| Formula | Symmetry | Theory | Result |
|---|---|---|---|
| ZnCdGa4O8 | C2/m | HSE06 | mean Ga–neighbor distance (4 nearest neighbors) 1.940 Å |
| Sr2Ru4GaGeAs2 | Amm2 | r2SCAN | mean Ga–neighbor distance (4 nearest neighbors) 2.468 Å |
| In2AlGaS2Te2 | Pm | PBEsol | mean Ga–neighbor distance (4 nearest neighbors) 2.450 Å; mean Al–neighbor distance (4 nearest neighbors) 2.671 Å |
| Ag2Ga2TeSe3 | C2 | HSE06 | mean Ga–neighbor distance (4 nearest neighbors) 2.480 Å |
| Sr2Zn2In2Cd3Ga | C2 | r2SCAN | mean Ga–neighbor distance (4 nearest neighbors) 2.725 Å; mean Cd–neighbor distance (4 nearest neighbors) 2.833 Å |
| SrAlGaTe4 | I222 | r2SCAN | mean Ga–neighbor distance (4 nearest neighbors) 2.641 Å |
| In2AlGaSe4 | C2 | HSE06 | mean Ga–neighbor distance (4 nearest neighbors) 2.426 Å; mean Al–neighbor distance (4 nearest neighbors) 2.405 Å |
| InGaSTe | Pm | PBEsol | mean Ga–neighbor distance (4 nearest neighbors) 2.537 Å |